Computed values

Formula	System	Functional	Remark	Result
NH₂* + O* → NH* + OH* step on the (100) surface of Rh	-	harmonic transition-state theory on RPBE//rev-vdW-DF2	the barrier may be too low, as DFT didn't follow the whole path	log10 k_fwd (s⁻¹ per site, unit coverages) at 200 °C 7.8; log10 k_fwd (s⁻¹ per site, unit coverages) at 300 °C 8.5; log10 k_fwd (s⁻¹ per site, unit coverages) at 400 °C 9.1; log₁₀(k_−1/s⁻¹), reverse step, per site with θ = 1 for each reacting adsorbate, T = 300 °C 6.9
OCCH₂CO* dissociation into CH₂CO* and CO* on Ir(100)	-	harmonic transition-state theory on r2SCAN+rVV10//rev-vdW-DF2	the same calculation in rev-vdW-DF2 missed its lab check on barriers	200 °C forward rate constant, log10(k/s⁻¹) 7.5; 300 °C forward rate constant, log10(k/s⁻¹) 8.7; 400 °C forward rate constant, log10(k/s⁻¹) 9.5; log₁₀(k_−1/s⁻¹), reverse step, per site with θ = 1 for each reacting adsorbate, T = 300 °C -3.5
elementary step Ru(cyclo[CCHCHCHCHCH])(CHD)* → Ru(CHD)* + cyclo[CCHCHCHCHCH]* over Ru(101̄5)	chd: 1,3-cyclohexadiene	harmonic transition-state theory on r2SCAN+rVV10//rev-vdW-DF2	the same calculation in rev-vdW-DF2 missed its lab check on barriers; an adsorbate's ring lies on the surface, and has nearly left its metal	200 °C forward rate constant, log10(k/s⁻¹) -4.1; 300 °C forward rate constant, log10(k/s⁻¹) -1.2; 400 °C forward rate constant, log10(k/s⁻¹) 0.9